DFT results

| crystal | space group | case | theory | result |
|---|---|---|---|---|
| BaMgAg | No. 62 | Pb substituting for Mg, substitution level 1/8 | PBEsol | substitutional energy -0.67 eV |
| CsCaSbBr6 | P312 | (11-20) surface, 14.7 Å film | optB88-vdW | electron affinity (EA) 3.77 eV |